DFT-LDA run on monoclinic aluminum niobate finished: mh* (harmonic average over directions) = 2.683 m_0
TPSS run on Al8As7Sb (space group Pm), -2.4% uniaxial strain along [010] (remark: doubtful) finished: mh* (harmonic average over directions) = 0.316 m_0